formula, symmetry, method, remark, formation energy referenced to the C2/m phases of Ti2CoIn and Ti2FeIn [meV per atom]
Co3FeIn4Ti8, "P1, #1", HSE03, doubtful: it includes the strain energy of another functional's geometry, 8.215